Computed values

At the r2SCAN+rVV10 level, the etch step (*Si)GeCl3 → *SiCl + GeCl2(g) (GeCl2 leaving) on (111)-oriented silicon in which every top surface atom carries one H atom (cell area 1.15 nm²) (remark: so low a frequency is only rough) shows a lower limit on the imaginary-mode frequency νi at the saddle point of 149 cm-1. At the r2SCAN with semicore states level, an O atom (bonded to 3 In and 1 Zn at 2.08 to 2.47 Å) in amorphous In-Ga-Zn oxide (In:Ga:Zn = 2:2:1) (defect-free, quenched sample 6) (remark: such values missed their lab check; a learned potential made the glass) shows a ¹⁷O quadrupole coupling constant (C_Q) of 4.10 MHz. According to r2SCAN-D4//ωB97X-D3(BJ), the gas-phase dissociation Se(OH)(OEt) → Se(OEt) + OH (remark: not checked against measurements) has a BDE at 0 K of 2.78 eV. At the RPBE on r2SCAN geometries level, Zr diffusing by the vacancy mechanism in titanium trialuminide in I4/mmm (Al-site substitutional–vacancy pair, vacancy also on the Al site) (remark: not checked against measurements; an upper bound; activation energies built on it missed their lab check) shows a migration energy in the (001) plane of 1.62 eV, an upper bound on the migration barrier for three-dimensional diffusion of 2.28 eV and a peak energy of the highest impurity–vacancy exchange step, measured from the most strongly bound impurity–vacancy pair of 1.13 eV. At the ωB97M-V//ωB97X-D3(BJ) level, dissociative electron ionisation of an isolated LaS molecule (products: La, S⁺, 2 e⁻) (remark: not checked against measurements; includes a large, rough spin-orbit shift; an atom's spin-orbit lowering may be too small) shows a reaction threshold energy from thermochemistry at 0 K of 15.99 eV. According to r2SCAN, a Ga atom (bonded to 4 O; 3.87 Å from the defect) at an O vacancy (charge +2; the missing O was bonded to 1 In, 1 Ga and 1 Zn; nearest metals In at 2.2 Å, Ga at 2.5 Å, Zn at 2.7 Å, Zn at 3.0 Å and Ga at 3.8 Å) in amorphous indium gallium zinc oxide with an atomic ratio of In:Ga:Zn = 1:3:2 (remark: not checked against measurements; a learned potential made the glass; includes a lasting rearrangement of the glass; without the cell's charged background, about 0.2 eV higher per unit of positive charge; with the core hole its sign may differ) has an initial-state Ga 1s binding energy relative to the average for gallium in the defect-free film of 0.12 eV and a change in the atom's initial-state Ga 1s binding energy on introducing the defect of -0.10 eV. At the RPBE//rev-vdW-DF2 level, SiHF3_ads → SiHF2_ads + F_ads on silicon-terminated NiSi2(111) (remark: not checked against measurements) shows a reaction energy with each species adsorbed separately of -0.31 eV. At the r2SCAN on r2SCAN+rVV10 geometries level, a Cl atom (in Cl3Hf; bonded to Hf; accepting an H bond from O) of the adsorbed product of the step O-H* + HfCl4 → O-HfCl3* + HCl on hydroxyl-covered β-Ga2O3(010) slab with 5.8 terminal and 5.8 bridging OH per nm² of surface (areal coverage of 0.73 per square nanometer) (remark: the product may have lower forms) shows a Bader charge on Cl in the ground state of -0.67 e, a Bader charge on core-ionised Cl, counting the hole's positive charge of 0.04 e and a Bader electrons gained by the adsorbate upon core-hole creation (overestimates the charge transfer) of 0.21. According to PBEsol + defect scattering theory, a W substitutional (WIr) in iridium in Fm-3m (remark: spin-orbit coupling would change it) has a Δρ0/c in the dilute limit of 2.01 μΩ cm per at.%. At the r2SCAN+rVV10 level, a C atom (in C11H13Hf; bonded to 3 H and Hf, and to Mo of the surface) of reacted HfCp2Me2 (split into C11H13Hf (on Mo) and CH3 (on Mo)) on Mo(110) (clean surface) (areal coverage of 0.89 per square nanometer) (remark: other products may be lower) shows a shortest C–H bond length of 1.09 angstrom, a largest bond length d(C–H) of 1.17 angstrom, a r(C-Hf) of 2.30 angstrom, a C–Mo bond length to the surface of 2.50 angstrom and a vertical distance above the highest heavy atom of the adsorbate-free surface of 2.5 angstrom. At the r2SCAN-D4//ωB97X-D3(BJ) level, the gas-phase dissociative ionization e⁻ + Au(CNMe) → Au + CNMe⁺ + 2 e⁻ (CNMe: methyl isocyanide) (remark: not checked against measurements) shows a reaction threshold energy from thermochemistry at 0 K of 12.42 eV. At the rev-vdW-DF2 on r2SCAN+rVV10 geometries level, single iron adatom on suspended monolayer ZrS2 (1T polytype) without defects (remark: not checked against measurements) shows a penetration barrier through the sheet from the landing site of 2.58 eV. At the r2SCAN level, glide on (11-22) with slip vector 1/3[-1-123] in aluminum nitride in P6_3mc (cut between adjacent atomic planes with a spacing of 1.01 Å) (remark: not checked against measurements) shows an unstable stacking-fault energy, also relaxed sideways of 3796 mJ/m² and a u_max/u_slip on the γ-line, relaxed both normal to the plane and sideways of 0.73. At the binary-encounter-Bethe (BEB) theory on Hartree-Fock orbitals with an ωB97M-V threshold level, gaseous GeMe3(NSi2H6) (name: (disilylamino)trimethylgermane) (remark: not checked against measurements) shows a kiz (Maxwellian, Te = 2 eV) of 4.5e-16 m³/s, a kiz (Maxwellian, Te = 3 eV) of 3.9e-15 m³/s, a kiz (Maxwellian, Te = 5 eV) of 2.7e-14 m³/s and a kiz (Maxwellian, Te = 10 eV) of 1.5e-13 m³/s. According to ωB97M-V/SMD//B3LYP-D4 with 12 explicit outer waters, [SiO2(OH)2]²⁻(aq) + C2H4O3(aq) ⇌ [SiO(C2H2O3)(OH)2]²⁻(aq) + H2O (ligand, in any protonation state: glycolate) (remark: not checked against measurements, and ωB97M-V/SMD's mean absolute error on binding constants is 1.8 log units) has a common logarithm of the reaction equilibrium constant at 25 °C of 7.2 and a ΔrG⦵(25 °C) of -40.9 kJ/mol. According to RPBE//rev-vdW-DF2, AlCpI2 adsorbed on Al/Co-terminated CoAl(110) (remark: the same calculation in rev-vdW-DF2 missed its lab check; a bond is so stretched that an adsorbate may be little more than its pieces; close to its periodic image, so may depend on the cell's size) has an adsorption energy, with more negative values meaning stronger binding of -2.05 eV and a ΔEf [Al(s), CH4(g), HI(g), H2(g) reference] of 2.57 eV.